Calculated properties

We ran r2SCAN meta-GGA on a two-dimensional crystal of ordered ReS₀.₅Se₀.₅Te and found that its a is 6.801 Å, its lattice parameter b is 7.015 Å and its thickness between the outermost atoms is 3.440 Å.
We ran r2SCAN meta-GGA on a vanadium dopant on a Si site in wurtzite-stannite Cu₂CdSiS₄ (substitution level 1/4) and found that its a is 7.629 Å, its lattice parameter b is 6.463 Å, its unit-cell parameter c is 6.259 Å, its average of the 4 shortest interatomic distances from the doping site is 2.240 Å and its atomic volume change ΔΩ/Ω0 is 0.919 %.
We ran DFT (PBEsol) on a S dopant on an O site (site 2 of 3) in Li₂FeAlO₄ in Pmn2₁, no. 31 (substitution level 1/16) and found that its a is 6.204 Å, its lattice parameter b is 5.556 Å, its unit-cell parameter c is 5.039 Å, its average of the 4 shortest interatomic distances from the doping site is 2.243 Å and its atomic volume change ΔΩ/Ω0 is 3.659 %.
We ran HSE06 hybrid DFT on Al substituting for Ga (site 1 of 3) in InGa5P6 in Pmm2 (10% Al) and found that its a is 3.912 Å, its lattice parameter b is 11.76 Å, its unit-cell parameter c is 5.537 Å, its average of the 4 shortest interatomic distances from the doping site is 2.372 Å and its atomic volume change ΔΩ/Ω0 is 0.040 %.